Simulation summary

Q: What does r2SCAN+SOC give for the Nb-Ta-Mo compound NbTa2Mo5 [I4/mmm, No. 139]?
A: The E_f is -0.15 eV per atom.

Task: estimate the DFT (r2SCAN) result for Ag3BiTe4 (silver bismuth telluride) [I-42m, No. 121].
Answer: lowest optical phonon frequency at Γ (imaginary shown as negative) 29.28 1/cm

Task: estimate the HSEsol result for MnCr2S4 (manganese thiochromite) [P-1, No. 2] (remark: doubtful).
Answer: calculated energy band gap 1.97 eV

Task: estimate the PET-OMat-S (machine-learned potential) result for the Zn-Ga-Al compound Zn3GaAl [P6_3mc, No. 186].
Answer: second-order elastic constant C44 10.13 GPa, Poisson's ratio (Hill) 0.425, longitudinal wave velocity of the polycrystalline aggregate 3.542 km/s, transverse elastic wave velocity in the polycrystal 1.276 km/s and elastic Debye temperature θ_D 170.7 K

Task: estimate the r2SCAN+D3(BJ) result for Pt4S2Se5Te [P3m1] (+0.5% biaxial strain in the (0001) plane).
Answer: length of lattice vector a 3.742 Å, unit cell dimension c 20.58 Å, mass density 9.096 g/cm³, average nearest-neighbour interatomic distance 2.503 Å, distance from sulfur to the closest atom in its first coordination shell 2.447 Å and longest S–neighbour distance in the first coordination sphere 2.449 Å

Q: What does PET-MAD-S 1.6 (machine-learned potential) give for ordered MgSe0.75Te0.25 [Cm, No. 8]?
A: The E_f is -1.36 eV per atom.

Q: What does DFT (LDA) give for AuCu4InSn2 [Pmm2]?
A: The mean atomic volume is 17.1 Å3/atom.

Q: What does hybrid DFT (HSE06) give for LiAlS2 (lithium aluminum disulfide) [R-3m, No. 166]?
A: The E_f is -1.19 eV per atom.